Computed values

unpassivated (110) face of rutile-structured TiO2, ordered monolayer of the phosphonic acid C11H25O3P (R-PO(OH)2 → RPO3H* + H*, R = undecyl, H* on a surface anion), 2.61 molecules/nm², 1 per cell; rev-vdW-DF2 (remark: this kind of calculation missed its lab check; sensitive to the slab's thickness; such tilts were far too large); tail-group tilt (from surface normal): 62 °
clean monoclinic WO3(001), ordered monolayer of the thiol C6HF5S (R-SH → RS* + H*, R = pentafluorophenyl, H* on a surface anion), 1.84 molecules/nm², 1 per cell; rev-vdW-DF2 (remark: this kind of calculation missed its lab check; such tilts were far too large; protons moved, so the layer isn't quite the equation's product); tail-group tilt (from surface normal): 57 °